Compound	System	Method	Remark	Result
clean Mo(110)	band of the umbrella of CH3 bonded to three Mo (mixed with the antisymmetric deformation of CH3 bonded to three Mo; one mode per cell) at the reacting site before the step Me* → CH2* + H* (earlier: Me is adsorbed alone), cell area 1.1 nm²	rev-vdW-DF2	such values missed their lab check in r2SCAN+rVV10	harmonic normal-mode frequency 1219 cm⁻¹
symmetric Σ17 (530) tilt boundary about [001] in diamond-structured Ge	-	r2SCAN	not checked against measurements	ideal fracture energy referenced to plain, relaxed crystal surfaces 1.80 J m⁻²; bulk work of separation W_sep for the same planes as the GB 2.35 J m⁻²